Sn2CGe (Pm, No. 6), pressure: 6 GPa by optB88-vdW -> cell volume per atom 19 Å³/atom
GaAlNAs (P3m1), +2% biaxial strain in the (0001) plane, other dimensions held by DFT-PBE -> mean nearest-neighbour distance 2.119 angstrom, shortest bond length from As to its first coordination sphere 2.376 angstrom, longest As–neighbour distance in the first coordination sphere 2.541 angstrom